Calculated properties

Compound, Symmetry, Case, Functional, Density of states within about 0.2 eV of the Fermi energy [states/eV per atom]
CrNi2, I4/mmm, "(001) surface, 16.0 Å film", HISS, 0.621